Computed values

With HSE06 hybrid DFT, we obtain for ordered CdTe0.2S0.8 (I-4m2) a calculated band gap of 1.4 eV. In experiments on CdTe0.2S0.8 (alloy, wurtzite, P63mc), the optical gap is 2.0 eV (film, direct allowed transition, optical transmission).

With r²SCAN+rVV10, we obtain for Rb2Rh3Se4 (Fmmm) a calculated band gap of 0.5 eV.

Calculations on LiCrAs2O7 (C2) with HSE06 hybrid DFT yield a calculated band gap of 4.8 eV.

With HSE06 hybrid DFT, we obtain for Ga4NbO8 (C2/m) a calculated band gap of 1.5 eV.